First-principles data

compound; symmetry; functional; bulk modulus [GPa]
Sr4AgAu3Bi4; P-43m, no. 215; AM05; 50
MnNiSn; F-43m; DFT (PBEsol); 112
Pt3Ag5; P4/mmm; EAM (force field); 128
Cs2PtCl2Br2; Pmm2, no. 25; hybrid DFT (HSE06); 9